{"formula": "hexagonal CoAg", "sg": "P6₃/mmc", "xc": "EAM (force field)", "remark": "without LO-TO splitting", "ω_max(Γ) [cm^-1]": 238}
{"formula": "hexagonal FePd", "sg": "P6̄m2", "xc": "MACE-MPA-0 (machine-learned potential)", "remark": "without LO-TO splitting", "ω_max(Γ) [cm^-1]": 227}
{"formula": "trigonal HfNbCrN₃", "sg": "P3m1", "xc": "MACE-MPA-0 (machine-learned potential)", "remark": "without LO-TO splitting", "ω_max(Γ) [cm^-1]": 503}
{"formula": "monoclinic ordered Sc₀.₆In₀.₂Al₀.₂N", "sg": "Cm", "xc": "PET-MAD-S 1.6+D3(BJ) (machine-learned potential)", "remark": "without LO-TO splitting", "ω_max(Γ) [cm^-1]": 627}